BaSrCa2Sb2O (I4mm) | r2SCAN+rVV10 | density of states effective mass for electrons 0.29 m_e | N_C (300 K) 4e+18 cm^-3 | gap to the next-higher conduction band 1.00 eV | effective mass (holes) 0.32 m_e | DOS effective mass m*_DOS (holes) 1.0 m_e | effective density of states for holes at T = 300 K 2.6e+19 cm^-3